{"formula": "Ba4Sn11OsO16", "sg": "P1", "xc": "r²SCAN", "crystallographic density D_x [g/cm3]": 6.09, "energy relative to the most stable decomposition products [meV/atom]": 192, "E_coh per atom [eV/atom]": 4.76}
{"formula": "PtRuV2", "sg": "I4/mmm", "xc": "r²SCAN", "crystallographic density D_x [g/cm3]": 11.93, "energy relative to the most stable decomposition products [meV/atom]": 70, "E_coh per atom [eV/atom]": 5.76, "density of states at the Fermi energy [per eV per atom]": 0.81}
{"formula": "Ba2Ge3", "sg": "Cmcm", "xc": "r²SCAN", "crystallographic density D_x [g/cm3]": 5.43, "energy relative to the most stable decomposition products [meV/atom]": 64, "E_coh per atom [eV/atom]": 3.74, "density of states at the Fermi energy [per eV per atom]": 0.57}
{"formula": "Cu2KSe4Ta", "sg": "Ama2", "xc": "r2SCAN+rVV10", "crystallographic density D_x [g/cm3]": 5.43, "energy relative to the most stable decomposition products [meV/atom]": -2, "E_coh per atom [eV/atom]": 4.36}
{"formula": "Al5Au7La", "sg": "Imm2", "xc": "r²SCAN", "crystallographic density D_x [g/cm3]": 11.79, "energy relative to the most stable decomposition products [meV/atom]": 43, "E_coh per atom [eV/atom]": 4.05, "density of states at the Fermi energy [per eV per atom]": 0.26}
{"formula": "CoMg24Ni7O32", "sg": "Pm-3m", "xc": "r2SCAN+U", "crystallographic density D_x [g/cm3]": 4.39, "energy relative to the most stable decomposition products [meV/atom]": 0}
{"formula": "As2O8PbSr2", "sg": "R-3m", "xc": "r²SCAN", "crystallographic density D_x [g/cm3]": 6.01, "energy relative to the most stable decomposition products [meV/atom]": 5, "E_coh per atom [eV/atom]": 4.84}
{"formula": "Cu3Se4Si", "sg": "I-42m", "xc": "r2SCAN+rVV10", "crystallographic density D_x [g/cm3]": 5.48, "energy relative to the most stable decomposition products [meV/atom]": -15, "E_coh per atom [eV/atom]": 3.85, "density of states at the Fermi energy [per eV per atom]": 0.66}
{"formula": "AgF6Ti", "sg": "P-1", "xc": "r²SCAN", "crystallographic density D_x [g/cm3]": 4.04, "energy relative to the most stable decomposition products [meV/atom]": -6, "E_coh per atom [eV/atom]": 4.37}
{"formula": "HfSb", "sg": "P213", "xc": "r2SCAN+rVV10", "crystallographic density D_x [g/cm3]": 11.42, "E_coh per atom [eV/atom]": 5.39, "density of states at the Fermi energy [per eV per atom]": 0.39}
{"formula": "MnPd4", "sg": "I4/m", "xc": "r²SCAN", "crystallographic density D_x [g/cm3]": 10.71, "energy relative to the most stable decomposition products [meV/atom]": 9, "E_coh per atom [eV/atom]": 4.22, "density of states at the Fermi energy [per eV per atom]": 0.97}
{"formula": "Mo2Si5Ti4", "sg": "Ibam", "xc": "r²SCAN", "crystallographic density D_x [g/cm3]": 5.45, "energy relative to the most stable decomposition products [meV/atom]": 2, "E_coh per atom [eV/atom]": 5.57, "density of states at the Fermi energy [per eV per atom]": 0.38}
{"formula": "Cs4SiTe4", "sg": "P-43n", "xc": "r2SCAN+rVV10", "crystallographic density D_x [g/cm3]": 4.16, "energy relative to the most stable decomposition products [meV/atom]": -10, "E_coh per atom [eV/atom]": 3.04}
{"formula": "Ag3O12V4", "sg": "P1", "xc": "r²SCAN", "crystallographic density D_x [g/cm3]": 4.91, "energy relative to the most stable decomposition products [meV/atom]": 31, "E_coh per atom [eV/atom]": 5.12}
{"formula": "TeZn", "xc": "r2SCAN+rVV10", "crystallographic density D_x [g/cm3]": 5.70, "E_coh per atom [eV/atom]": 2.63, "expt.": "density = 5.7 g/cm³ (zincblende), cohesive energy = 2.4 eV per atom"}
{"formula": "GeZr2", "sg": "I4/mcm", "xc": "BEEF-vdW", "crystallographic density D_x [g/cm3]": 6.99, "energy relative to the most stable decomposition products [meV/atom]": -22, "density of states at the Fermi energy [per eV per atom]": 0.50}
{"formula": "Al5As3Se3", "sg": "Cm", "xc": "r²SCAN", "crystallographic density D_x [g/cm3]": 3.78, "energy relative to the most stable decomposition products [meV/atom]": 24, "E_coh per atom [eV/atom]": 3.88}
{"formula": "BaNi4O8", "sg": "P-1", "xc": "r2SCAN+U", "crystallographic density D_x [g/cm3]": 4.76, "energy relative to the most stable decomposition products [meV/atom]": 41}
{"formula": "BaZn2P2", "sg": "Pnma", "xc": "r²SCAN", "crystallographic density D_x [g/cm3]": 5.17, "energy relative to the most stable decomposition products [meV/atom]": -119, "E_coh per atom [eV/atom]": 3.19}
{"formula": "GeN4SnZn2", "sg": "Pmn21", "xc": "r2SCAN+rVV10", "crystallographic density D_x [g/cm3]": 6.39, "energy relative to the most stable decomposition products [meV/atom]": 10, "E_coh per atom [eV/atom]": 4.00}
{"formula": "YSi", "sg": "Pnma", "xc": "r²SCAN", "crystallographic density D_x [g/cm3]": 4.47, "energy relative to the most stable decomposition products [meV/atom]": -78, "E_coh per atom [eV/atom]": 5.30, "density of states at the Fermi energy [per eV per atom]": 0.45, "expt.": "YSi (Cmcm): density = 4.515 g/cm³ (X-ray)"}
{"formula": "CuInMg2S4", "sg": "I-42m", "xc": "r2SCAN+rVV10", "crystallographic density D_x [g/cm3]": 3.40, "energy relative to the most stable decomposition products [meV/atom]": 42, "E_coh per atom [eV/atom]": 3.96}
{"formula": "CClDy2N3", "sg": "Cmmm", "xc": "r2SCAN+rVV10", "crystallographic density D_x [g/cm3]": 6.42, "energy relative to the most stable decomposition products [meV/atom]": -17}
{"formula": "beta-MoSi2", "sg": "P6222", "xc": "r²SCAN", "crystallographic density D_x [g/cm3]": 6.33, "energy relative to the most stable decomposition products [meV/atom]": 30, "E_coh per atom [eV/atom]": 5.43, "expt.": "density = 6.32 g/cm³ (β, CrSi2 type)"}